Computed values

BEEF-vdW gives U$_{2}$N$_{2}$Te [P$\bar{3}$m1] a density of states within about 0.4 eV of the Fermi energy of 1.597 states/eV per atom, a degree of spin polarisation around E$_{F}$ of 88.85 % and a maximum atom-resolved spin moment of 1.933 Bohr magnetons. DFT-PBEsol gives the (11$\bar{2}$0) facet of Ni$_{5}$Cu [P$\bar{6}$m2] (thickness t = 7.4 Å) a work function Φ of 4.6 eV. DFT-HSE06 predicts that the point defect $\mathrm{Mn_{Mo}}$ in V$_{6}$WMo [Amm2] (substituted fraction x = 1/4) has a substitutional energy of 1.5 eV. DFT-PBEsol predicts that the (100) facet of Rh$_{8}$In [I4/mmm] (thickness t = 8.1 Å) has a work function Φ of 4.5 eV.